DFT results

## Y₅Ag₂In (space group I4/mcm), substitutional Hg impurity at the In site, sublattice concentration 1/4
PBEsol results
substitutional energy: 0.09 eV

## A15 Mo₃Si, substitutional Ga impurity at the Mo site, sublattice concentration 1/24
HSE06 results
substitutional energy: 1.74 eV

## ordered Rb₀.₅K₀.₅PbI₃ (space group R3), substitutional S impurity at the I site (site 1 of 2), sublattice concentration 1/18
vdW-DF-C09 results
remark: doubtful: it includes the strain energy of another functional's geometry
substitutional energy: 2.03 eV

## Ag₃Cu₂ (space group R3̄m), substitutional Mg impurity at the Ag site (next to 12 Ag), sublattice concentration 1/21
PBEsol results
substitutional energy: -0.64 eV

## wurtzite GaAs (space group P6₃mc), substitutional Bi impurity at the As site, sublattice concentration 1/24
PET-OMat-S (machine-learned potential) results
substitutional energy: 1.16 eV

## TiMoAuAl (space group Pmmm), substitutional Nb impurity at the Ti site, sublattice concentration 1/8
r²SCAN results
substitutional energy: 0.52 eV

## HfNiP (space group P6̄m2), substitutional Fe impurity at the Ni site, sublattice concentration 1/12
MS1 results
remark: doubtful: it includes the strain energy of another functional's geometry
substitutional energy: 0.96 eV

## Sc₆ZnTe₂ (space group P6̄2m), substitutional Hf impurity at the Sc site (12-fold site), sublattice concentration 1/18
vdW-DF-cx results
remark: doubtful: it includes the strain energy of another functional's geometry
substitutional energy: 0.33 eV

## GeBi₄STe₆ (space group P3̄m1), substitutional Cl impurity at the Te site (site 3 of 3), sublattice concentration 1/18
vdW-DF-cx results
remark: doubtful: it includes the strain energy of another functional's geometry
substitutional energy: -0.27 eV

## Pt3SeS5, Cu substituting for Pt (next to 6 S) in a sheet, 1 in 9
PBEsol results
substitutional energy: 2.09 eV

## IrCo₅Ni (space group I4mm), substitutional In impurity at the Ir site, sublattice concentration 1/5
r2SCAN+rVV10 results
remark: doubtful: it includes the strain energy of another functional's geometry
substitutional energy: -0.01 eV

## V (space group Im3̄m), Li on a lattice site, sublattice concentration 1/32
PET-OMat-S (machine-learned potential) results
substitutional energy: 1.63 eV

## FeNiB (space group Pnma), substitutional C impurity at the B site, sublattice concentration 1/8
r2SCAN+rVV10 results
substitutional energy: 1.67 eV

## Cu₃PS₂Se₂ (space group Pmn2₁), substitutional Sb impurity at the Se site (site 1 of 2), sublattice concentration 1/8
HSE06 results
remark: doubtful: it includes the strain energy of another functional's geometry
substitutional energy: 1.59 eV

## rock-salt InP (space group Fm3̄m), substitutional Al impurity at the In site, sublattice concentration 1/16
optB88-vdW results
remark: doubtful: it includes the strain energy of another functional's geometry
substitutional energy: -0.65 eV

## Y₃Cu₈Ga (space group Cm), substitutional Ta impurity at the Y site (next to 12 Cu, 1 Ga and 3 Y), sublattice concentration 1/9
rev-vdW-DF2 results
remark: doubtful: it includes the strain energy of another functional's geometry
substitutional energy: 1.96 eV

## SiC₂N₄ (space group Pn3̄m), substitutional Rh impurity at the Si site, sublattice concentration 1/8
r2SCAN+D3(BJ)-ATM results
substitutional energy: 8.51 eV

## Ca₂SnO₄ (space group Pbam), substitutional Zn impurity at the Ca site, sublattice concentration 1/8
r²SCAN results
remark: doubtful: it includes the strain energy of another functional's geometry
substitutional energy: 4.11 eV

## ordered BaCu₂As₀.₅Sb₁.₅ (space group C222), substitutional P impurity at the Sb site (4-fold site), sublattice concentration 1/9
OFR2 results
remark: doubtful: it includes the strain energy of another functional's geometry
substitutional energy: -0.19 eV

## KLa2TaO6 (space group C2/m), F substituting for O (site 1 of 4), 1 in 24
HSE06 results
substitutional energy: 0.32 eV

## Co₂As (space group P6̄2m), substitutional P impurity at the As site (site 1 of 2), sublattice concentration 1/9
r²SCAN results
remark: doubtful
substitutional energy: -1.44 eV

## Sn₂GeSeTe₂ (space group P3m1), substitutional Bi impurity at the Se site (next to 6 Sn), sublattice concentration 1/6
r2SCAN+SOC results
remark: doubtful: it includes the strain energy of another functional's geometry
substitutional energy: 1.37 eV

## ordered In₀.₇₅Al₀.₂₅Sb (space group Cm), substitutional Ge impurity at the Sb site (site 6 of 8), sublattice concentration 1/16
r²SCAN results
substitutional energy: 0.94 eV

## C15 TaCr₂, substitutional Sc impurity at the Ta site, sublattice concentration 1/8
r²SCAN results
substitutional energy: 0.54 eV

## Mg2TaN3 (space group C2/m), Mo substituting for Ta, 1 in 6
MACE-MPA-0 (machine-learned potential) results
substitutional energy: 2.52 eV

## hcp Fe (space group P63/mmc), Zn substituting for Fe, 1 in 36
r²SCAN results
remark: doubtful: it includes the strain energy of another functional's geometry
substitutional energy: -5.30 eV

## Ni₂AuCuSn₄ (space group P3̄m1), substitutional Cd impurity at the Sn site (next to 3 Cu and 3 Ni), sublattice concentration 1/16
r²SCAN results
substitutional energy: 0.52 eV

## Mn₃Fe₆PdNi₂ (space group P4mm), substitutional Co impurity at the Ni site (next to 8 Fe and 4 Mn), sublattice concentration 1/8
r2SCAN+rVV10 results
remark: doubtful: it includes the strain energy of another functional's geometry
substitutional energy: 0.26 eV

## Sr2ScBiO6 (space group P21/c), Ba substituting for Sr, 1 in 8
HSE06 results
substitutional energy: 0.25 eV

## Nb5Se4 (space group I4/m), Ag substituting for Nb (7-fold site), 1 in 15
PBEsol results
substitutional energy: 1.65 eV

## Zr7Te (space group Fm-3m), Br substituting for Te, 1 in 4
LDA results
remark: doubtful: it includes the strain energy of another functional's geometry
substitutional energy: 1.66 eV

## ordered Cd₀.₅Zn₀.₅Se₀.₂₅Te₀.₇₅ (space group P4̄m2), substitutional Sb impurity at the Te site (next to 2 Cd and 2 Zn), sublattice concentration 1/12
LDA results
remark: doubtful: it includes the strain energy of another functional's geometry
substitutional energy: 1.33 eV